Calculations on GaNH3F2 (P1) with r²SCAN+D4 yield a net magnetization of 0.00 μ_B/atom.
With r2SCAN meta-GGA, we obtain for BPS4 (I222) a net magnetization of 0.00 μ_B/atom.
Calculations on Zr4CN3 (P4/mmm) with r2SCAN meta-GGA yield a net magnetization of 0.00 μ_B/atom.
Calculations on Al2I3Br3 (Cm) with rev-vdW-DF2 yield a net magnetization of 0.00 μ_B/atom.
Calculations on Zr3Po3I2Cl12 (P2) with rev-vdW-DF2 yield a net magnetization of 0.00 μ_B/atom.
Calculations on ScOCl (R-3m) with rev-vdW-DF2 yield a net magnetization of 0.00 μ_B/atom.
With r2SCAN meta-GGA, we obtain for SrRh4Ga6 (P-6m2) a net magnetization of 0.00 μ_B/atom.
Calculations on BaBiAuO2 (Cmcm) with r2SCAN meta-GGA yield a net magnetization of 0.00 μ_B/atom.
Calculations on LiPdSn2 (Fm-3m) with r2SCAN meta-GGA yield a net magnetization of 0.00 μ_B/atom.
With r²SCAN+rVV10, we obtain for In2PtI6 (Fm-3m) a net magnetization of 0.00 μ_B/atom.
With r2SCAN meta-GGA, we obtain for AgLiBr2 (P-4m2) a net magnetization of 0.00 μ_B/atom.
With DFT (PBE), we obtain for Pt2MgLi (P63/mmc) a net magnetization of 0.00 μ_B/atom.